Simulation summary

| Crystal | System | Method | Remark | Result |
|---|---|---|---|---|
| otherwise clean GaSb(110) surface | reaction H* + H* → H2(g) (recombinative desorption) at two bonded surface atoms (Ga-H and Sb-H), 1.58 nm² simulation cell | transition-state theory on rev-vdW-DF2//r2SCAN+rVV10 | r2SCAN+rVV10 missed its lab check on barriers | log₁₀ of the first-order rate constant for barrier crossing at 400 °C, in s⁻¹ 5.7; log₁₀ of the first-order rate constant for barrier crossing at 550 °C, in s⁻¹ 7.0; log₁₀ of the first-order rate constant for barrier crossing at 700 °C, in s⁻¹ 8.0 |
| (111) surface of germanium with every outermost atom terminated by a single hydrogen atom | etch step (*Ge)GeBr3 → *GeBr + GeBr2(g) (GeBr2 leaving), lateral cell size: 1.25 nm² | transition-state theory on HSE06-D3(BJ)//r2SCAN+rVV10 with a ωB97M-V cluster correction | r2SCAN+rVV10 missed its lab check on barriers | base-10 logarithm of the rate constant k (s⁻¹) for crossing the activation barrier at 25 °C -6.7; base-10 logarithm of the rate constant k (s⁻¹) for crossing the activation barrier at 250 °C 1.7; base-10 logarithm of the rate constant k (s⁻¹) for crossing the activation barrier at 600 °C 6.1 |
| hydroxylated α-cristobalite SiO2(101) (single silanols, 4.9 OH/nm²) | reaction Al-O-H* + Zr(NMe2)4 → Al-O-Zr(NMe2)3* + HNMe2 (next cycle's ligand exchange; following O-H* + AlMe3 → O-AlMe2* + CH4 and then O-AlMe2* + H2O → O-AlMe(OH)* + CH4 and then O-AlMe(OH)* + H2O → O-Al(OH)2* + CH4; the grafted Al is bonded to one O and one OH of the surface), computational cell spanning 1.63 nm^2 | transition-state theory on r2SCAN+rVV10 | this method missed its lab check on barriers; a lower path may exist; other bonds change too; the products lie above the transition state; the starting surface has a lower form | base-10 logarithm of the forward reaction rate constant (s⁻¹) from the adsorbed complex at 100 °C 7.1; base-10 logarithm of the forward reaction rate constant (s⁻¹) from the adsorbed complex at 200 °C 8.4; base-10 logarithm of the forward reaction rate constant (s⁻¹) from the adsorbed complex at 300 °C 9.3; base-10 logarithm of the forward reaction rate constant (s⁻¹) from the adsorbed complex at 400 °C 9.9 |
| β-Si3N4(0001) surface with 6.0 NH2 and 6.0 NH groups per nm² | etch step (*N)2(*NH)Si(NH2) + HF(g) + H2O(g) → (*N)(*NH)SiF(NH2) + *NH + H2O(g) (HF breaking the Si-N back bond (to *N), with H2O as the proton's relay), in-plane supercell area: 1.50 nm2 | transition-state theory on ωB97M-V//r2SCAN+rVV10 with a CCSD(T) cluster correction | r2SCAN+rVV10 missed its lab check on barriers | log10 of the surface reaction rate constant in s⁻¹ at 25 °C, from the adsorbed state -28.9; log10 of the surface reaction rate constant in s⁻¹ at 250 °C, from the adsorbed state -11.0; log10 of the surface reaction rate constant in s⁻¹ at 600 °C, from the adsorbed state -1.5 |
| Si0.5Ge0.5(100)-(2×1), with one H on each dimer atom | etch step (*Si)GeF3 + HF(g) + H2O(g) → *SiH + GeF4(g) + H2O(g) (HF breaking the last Ge-Si back bond, with H2O as the proton's relay; once the site has reacted with 2 HF), at the Ge that starts bonded to F at 1.73, F at 1.75, F at 1.75 and Si at 2.39 Å, whose 2.39 Å bond breaks, 1.22 nm² cell | transition-state theory on HSE06-D3(BJ)//r2SCAN+rVV10 with a ωB97M-V cluster correction | r2SCAN+rVV10 missed its lab check on barriers; a lower path may exist; one random arrangement of the alloy | log10 k (k in s⁻¹, reaction from the adsorbed state, 25 °C) -32.9; log10 k (k in s⁻¹, reaction from the adsorbed state, 250 °C) -14.2; log10 k (k in s⁻¹, reaction from the adsorbed state, 600 °C) -4.3 |
| H-saturated 4H-SiC(0001) surface, one H per top Si | reaction Si-H* + WF6 → Si-WF5* + HF (ligand exchange on a hydrogen-ended surface), computational cell spanning 0.98 nm^2 | transition-state theory on rev-vdW-DF2//r2SCAN+rVV10 | not checked against measurements; a lower path may exist; on the hexagonally stacked one of this polytype's two terraces | base-10 logarithm of the forward reaction rate constant (s⁻¹) from the adsorbed complex at 300 °C -13.9; base-10 logarithm of the forward reaction rate constant (s⁻¹) from the adsorbed complex at 400 °C -10.0 |
| bare Ag(111) | reaction W(CO)6 → W(CO)5* + CO* (dissociative adsorption), 1.15 nm² cell | transition-state theory on rev-vdW-DF2//r2SCAN+rVV10 | r2SCAN+rVV10 missed its lab check on barriers | log10 of the surface reaction rate constant in s⁻¹, starting from the adsorbed state, at 300 °C 3.2; log10 of the surface reaction rate constant in s⁻¹, starting from the adsorbed state, at 400 °C 4.6 |
| otherwise clean A-face InP(111) in the 2×2 reconstruction | reaction C2H5* + H* → C2H6(g) (recombinative desorption) at two bonded surface atoms (In-C2H5 and P-H), 1.80 nm² simulation cell | transition-state theory on r2SCAN+rVV10 | this method missed its lab check on barriers; a higher saddle may lie on the way | log₁₀ of the first-order rate constant for barrier crossing at 400 °C, in s⁻¹ 1.5; log₁₀ of the first-order rate constant for barrier crossing at 550 °C, in s⁻¹ 3.6; log₁₀ of the first-order rate constant for barrier crossing at 700 °C, in s⁻¹ 5.1 |
| GaN(0001), 3/4 OH- and 1/4 H2O-terminated at the surface Ga atoms | reaction O-H* + InMe3 → O-InMe2* + CH4 (first ligand exchange), 1.05 nm² simulation cell | transition-state theory on r2SCAN+rVV10 | this method missed its lab check on barriers; other bonds change too; the polar slab has an unscreened field | log10 of the surface reaction rate constant in s⁻¹, starting from the adsorbed state, at 100 °C 10.3; log10 of the surface reaction rate constant in s⁻¹, starting from the adsorbed state, at 200 °C 10.8; log10 of the surface reaction rate constant in s⁻¹, starting from the adsorbed state, at 300 °C 11.2; log10 of the surface reaction rate constant in s⁻¹, starting from the adsorbed state, at 400 °C 11.4 |
| H-covered Si(001)-2×1 | reaction SiCl4(g) + H* → SiCl3* + HCl(g) (exchange with a surface group; the two bonds swap partners) at a surface Si atom, 2.36 nm² cell | transition-state theory on HSE06-D3(BJ)//r2SCAN+rVV10 | not checked against measurements; another reaction may be faster | log10 of the surface reaction rate constant in s⁻¹, starting from the adsorbed state, at 800 °C 3.9; log10 of the surface reaction rate constant in s⁻¹, starting from the adsorbed state, at 1000 °C 5.3 |
| hydroxylated rutile SnO2(110), with 4.7 terminal OH and 4.7 bridging OH per nm² | reaction O-Sn(tBu)(NMe2)2* + H2O → O-Sn(tBu)(NMe2)(OH)* + HNMe2 (co-reactant's ligand exchange; following O-H* + Sn(tBu)(NMe2)3 → O-Sn(tBu)(NMe2)2* + HNMe2; the grafted Sn is bonded to one O of the surface), 1.29 nm² cell | transition-state theory on rev-vdW-DF2//r2SCAN+rVV10 | r2SCAN+rVV10 missed its lab check on barriers; a lower path may exist; sensitive to the slab's thickness | log10 of the surface reaction rate constant in s⁻¹, starting from the adsorbed state, at 300 °C 10.6; log10 of the surface reaction rate constant in s⁻¹, starting from the adsorbed state, at 400 °C 11.1 |
| clean (111) surface of Al | reaction F* + BF2* → BF3 (ligand's removal by a reducing agent's fragment; following BF3 → BF2* + F*; the grafted B is bonded to one Al of the surface), 1.10 nm² simulation cell | transition-state theory on rev-vdW-DF2//r2SCAN+rVV10 | not checked against measurements | log₁₀ of the first-order rate constant for barrier crossing at 100 °C, in s⁻¹ 11.4; log₁₀ of the first-order rate constant for barrier crossing at 200 °C, in s⁻¹ 11.5; log₁₀ of the first-order rate constant for barrier crossing at 300 °C, in s⁻¹ 11.6; log₁₀ of the first-order rate constant for barrier crossing at 400 °C, in s⁻¹ 11.7 |
| clean wurtzite ZnO(10-10) surface | ligand transfer O* + WOF4 → O-WOF3* + F*, which hands F to a top Zn atom (originally bonded to 3 O), in-plane supercell area: 1.34 nm2 | transition-state theory on r2SCAN+rVV10 | not checked against measurements; a higher saddle may lie on the way | log10 of the surface reaction rate constant in s⁻¹ at 150 °C, from the adsorbed state 5.3; log10 of the surface reaction rate constant in s⁻¹ at 250 °C, from the adsorbed state 6.7; log10 of the surface reaction rate constant in s⁻¹ at 350 °C, from the adsorbed state 7.7 |
| monoclinic HfO2(-111) hydroxylated to 2.3 terminal OH/nm² and 2.3 bridging OH/nm² | reaction O-H* + TiI4 → O-TiI3* + HI (first ligand exchange), computational cell spanning 1.31 nm^2 | transition-state theory on r2SCAN+rVV10 | this method missed its lab check on barriers; a lower path may exist | log k (k in s⁻¹) for crossing the barrier from an intermediate, 100 °C 1.6; log k (k in s⁻¹) for crossing the barrier from an intermediate, 200 °C 4.0; log k (k in s⁻¹) for crossing the barrier from an intermediate, 300 °C 5.6; log k (k in s⁻¹) for crossing the barrier from an intermediate, 400 °C 6.7 |
| amorphous Ta2O5 with an areal OH density of 4.7 groups/nm² | reaction O-H* + O-TiCl3* → (O)2TiCl2* + HCl (later ligand exchange; following O-H* + TiCl4 → O-TiCl3* + HCl; the grafted Ti is bonded to two O and one OH of the surface), 1.27 nm² simulation cell | transition-state theory on rev-vdW-DF2//r2SCAN+rVV10 | r2SCAN+rVV10 missed its lab check on barriers; may be largely strain; one patch of a glass that a learned potential made | log₁₀ of the first-order rate constant for barrier crossing at 100 °C, in s⁻¹ 3.7; log₁₀ of the first-order rate constant for barrier crossing at 200 °C, in s⁻¹ 5.5; log₁₀ of the first-order rate constant for barrier crossing at 300 °C, in s⁻¹ 6.7; log₁₀ of the first-order rate constant for barrier crossing at 400 °C, in s⁻¹ 7.6 |
| otherwise clean GaAs(001) with the β2(2×4) reconstruction | reaction SH* → S* + H* (decomposition of an adsorbed fragment; the group's H moves to a surface As atom that is three or more bonds from its site, and its S atom bonds to a surface Ga atom that is two bonds from its site) at a threefold atom at the trench's edge and the dimer atom that it bears (Ga-SH and As-H), 2.55 nm² simulation cell | transition-state theory on ωB97M-V//r2SCAN+rVV10 | r2SCAN+rVV10 missed its lab check on barriers | log₁₀ of the first-order rate constant for barrier crossing at 400 °C, in s⁻¹ 2.8; log₁₀ of the first-order rate constant for barrier crossing at 550 °C, in s⁻¹ 4.4; log₁₀ of the first-order rate constant for barrier crossing at 700 °C, in s⁻¹ 5.5 |